Q: What does PET-MAD (a learned potential) give for a (10-14) grain boundary in Ru with C at interstitial site 2 and a vacancy at the expanded site?
A: The segregation energy per defect is -0.624 eV, the boundary energy is 2.12 J/m² and the excess volume is 0.735 Å.

Q: What does the mean of r2SCAN and BEEF-vdW give for atomic oxygen on the Ru monolayer supported on Re(0001)?
A: The O adsorption energy at 1/4 ML is -2.96 eV, the O adsorption energy from 1/4 to 1/2 ML is -2.24 eV, the O adsorption energy from 1/2 to 1 ML is -1.77 eV, the change in work function at 1/4 ML is 0.54 eV, the upright O vibration at 1/4 ML is 478 cm⁻¹ and the energy of swapping the top two layers under oxygen is -0.10 eV/atom.

Task: estimate the PET-MAD (a learned potential) result for Si hopping along O-Si⁴⁺-O in amorphous SiO2, model B (around 107: Si-O-Si 143° and 138°) at +8.0% strain.
Answer: energy change in the hop -2.77 eV and migration barrier 0.0760 eV

Task: estimate the kinetic Monte Carlo on PET-MAD (a learned potential) result for O on Ru(0001) exposed to 30 L O2 at 400 K.
Answer: oxygen coverage 0.82 ML

Task: estimate the PET-MAD (a learned potential) result for O/Be(0001) at -4% strain.
Answer: O adsorption energy at 1/4 ML -4.25 eV, O adsorption energy from 1/4 to 1/2 ML -3.73 eV, O adsorption energy from 1/2 to 1 ML -0.929 eV and upright O vibration at 1/4 ML 540 cm⁻¹

Task: estimate the LDA (SIESTA, relaxed, single-ζ) result for the Co Σ5(210) GB with two H interstitials (sites 2 and 3) and substitutional P (compressed site).
Answer: specific resistance 0.8382 fΩ m²

Q: What does PET-MAD (a learned potential) give for the Σ3(111) GB in Mo with a vacancy at its large-volume site, in a 2× supercell?
A: The segregation energy per defect is -1.85 eV, the boundary energy is 2.17 J/m² and the excess volume is 0.219 Å.

Q: What does PET-MAD (a learned potential) give for C hopping along C(for Si³⁺)-C(for O)-C(for Si⁴⁺) at a Si(111)/SiO2 interface, model A (across 40: Si-O-Si 159°) at -1.0% strain?
A: The energy change in the hop is 0.000 eV and the migration barrier is 3.74 eV.